Calculated properties

At the LAK on r2SCAN geometries level, an O atom (bonded to 1 In, 1 Ga and 1 Zn at 1.83 to 2.07 Å) (the lower in coupling of 2 such) in a-InGaZnO4 model prepared by cooling at 270 K/ps (defect-free, quenched sample 1) (remark: such values missed their lab check; a learned potential made the glass) shows a ¹⁷O C_Q of -5.31 MHz.